{"formula": "extra H atom on the surface of free-standing puckered monolayer SnS", "xc": "rev-vdW-DF2", "most stable charge with Fermi level in mid gap [e]": 1}
{"formula": "amorphous InGaZnO4 generated with a cooling rate of 3 K/ps", "case": "O atom (bonded to 1 Ga and 2 Zn; 2.78 Å from the defect) at interstitial H (charge -1; as H on metal; nearest metals Zn at 1.7 Å, In at 2.0 Å, Ga at 2.4 Å, Zn at 3.0 Å and Ga at 3.1 Å)", "xc": "HSE06 on r2SCAN geometries", "remark": "such values missed their lab check; a learned potential made the glass; usually not the lowest form at this charge", "quadrupole coupling C_Q of ¹⁷O [MHz]": 3.64}